Within DFT-r2SCAN, an O atom (bonded to 2 In and 1 Ga; 2.97 Å from the defect) at an O vacancy holding one H (charge +1; as H on metal; the missing O was bonded to 2 In and 1 Ga; nearest metals Ga at 1.9 Å, In at 2.1 Å, In at 2.5 Å, Ga at 3.3 Å and In at 3.7 Å) in a-InGaZnO4 (low density, 4.75 g/cc) (remark: not checked against measurements; a learned potential made the glass; without the cell's charged background, about 0.2 eV higher per unit of positive charge; with the core hole its sign may differ) is found to have a ΔEB(O 1s, initial state) with respect to the pristine-film O average of 0.41 eV and an initial-state O 1s core-level binding energy shift relative to the same atom in the defect-free structure of 0.43 eV.